First-principles data

MoSi2-type Al2Os(001), 4.1 Å film | HSE06 hybrid DFT | calculated band gap: 0.00 eV
orthorhombic TiBaO3 | r2SCAN meta-GGA | calculated widest gap near the Fermi level: 2.673 eV | calculated gap between filled and empty levels: 2.673 eV; vs lab value: TiBaO3 (tetragonal, P4mm): band gap = 3.2 eV (approximate)
NiAs-type TiS, chromium incorporated on the titanium sublattice, 1 in 18 | r2SCAN+rVV10 | spin polarisation near the Fermi level: 1.36 % | net spin moment of the cell: 0.947 μB | largest spin moment on one atom: 3.395 μB
CuAgNiCo5 [P2], neutral nickel monovacancy, 32-atom cell | r2SCAN meta-GGA | density of states within about 0.4 eV of the Fermi level: 0.810 states/eV per atom | spin polarisation near the Fermi level: -67.25 % | net spin moment of the cell: 40.47 μB | largest spin moment on one atom: 2.070 μB
MgBi2O6 [P42/mnm], Pb substituting for Bi, 1 in 8 | DFT (PBEsol) | substitution energy: 1.66 eV
PdCoSi [P4/nmm], gallium incorporated on the silicon sublattice, 1 in 8 | DFT (PBEsol) | substitution energy: 1.16 eV
Ni4HfMg3 [P4/mmm] | GAM | density of states within about 0.2 eV of the Fermi level: 0.682 states/eV per atom
PdRb2O2(010) [Cmc2_1], 11.2 Å film | HSE06 hybrid DFT | ionization energy: 2.56 eV